First-principles data

InAl$_{2}$As$_{3}$ (11-20) surface [P3m1, trigonal], 8.2 Å thick film | HSE06@PBE | theoretical min. direct gap 2.114 eV
Si$_{3}$H [P-3m1, trigonal] | HSEsol (remark: doubtful: the step to a band edge, which was taken from another method's bands, may not hold here) | theoretical min. direct gap 2.035 eV
HfZrO$_{4}$ (010) surface [Pc, monoclinic], 5.3 Å thick film | RPBE | theoretical min. direct gap 4.003 eV
KAuS (100) surface [Cmcm, orthorhombic], 15.7 Å thick film | r²SCAN+D4 | theoretical min. direct gap 2.424 eV